Computed values

We ran PBEsol on a (10-10)-oriented hexagonal Ni3Sc2Si surface (space group P6_3/mmc, hexagonal) (12.8 Å film) and found that its E_surf is 2.06 J m-2.
We ran MACE-MPA-0 (machine-learned potential) on a (100)-oriented monoclinic Pb4MgSe5 surface (space group C2/m, monoclinic) (12.2 Å film) and found that its E_surf is 0.27 J m-2.
When a (010)-oriented tetragonal AgCs2Cl7 surface (space group I4/mmm, tetragonal) (3.8 Å film) is calculated with PBEsol+D3(BJ) (remark: doubtful: it includes the strain energy of another functional's geometry), the E_surf is 0.23 J m-2.
We ran PET-MAD-S 1.6 (machine-learned potential) on a (10-10)-oriented hexagonal SnCdS2 surface (space group P6_3mc, hexagonal) (14.1 Å film) (remark: doubtful: the cells may differ in a second way, such as a distortion that only some of them made, so their differences needn't come from the stated change) and found that its E_surf is 0.14 J m-2.
We ran PBEsol on a (110)-oriented orthorhombic Ag2GeSbS4 surface (space group Pmn2_1, orthorhombic) (10.3 Å film) and found that its E_surf is 0.12 J m-2.
When a (110)-oriented cubic RbCs2AsF6 surface (space group Fm-3m, cubic) (13.3 Å film) is calculated with r2SCAN, the E_surf is 0.14 J m-2.
When a (10-10)-oriented hexagonal SnMn3 surface (space group P6_3/mmc, hexagonal) (4.6 Å film) is calculated with PBEsol+SOC (remark: doubtful), the E_surf is 1.13 J m-2.
When a (001)-oriented cubic Ga2Ti3N surface (space group P4_132, cubic) (6.8 Å film) is calculated with PBEsol, the E_surf is 2.28 J m-2.
When a (101)-oriented tetragonal Ga4Ti2Sc surface (space group I4/mmm, tetragonal) (16.6 Å film) is calculated with HSE06 (remark: doubtful: it includes the strain energy of another functional's geometry), the E_surf is 1.57 J m-2.
When the (101) surface of MoNi4 (space group I4/m) (8.9 Å film) is calculated with PET-OMat-S (machine-learned potential), the E_surf is 2.76 J m-2.
When a (010)-oriented monoclinic Ti3Hf2Ge4 surface (space group P2_1/c, monoclinic) (13.7 Å film) is calculated with r2SCAN, the E_surf is 2.18 J m-2.
We ran PBEsol on the (110) surface plane of triclinic CuV2O6 (copper metavanadate) (space group P-1, triclinic) (9.6 Å film) and found that its E_surf is 0.72 J m-2.